Ba3Ir4Ge16 (I4/mmm): calculated and measured properties

### Band gap
| source | value | notes |
|---|---|---|
| r2SCAN+rVV10 | 0.00 eV | calculated |
| r²SCAN | 0.00 eV | calculated |
| expt. | 0 eV | a metal, no gap |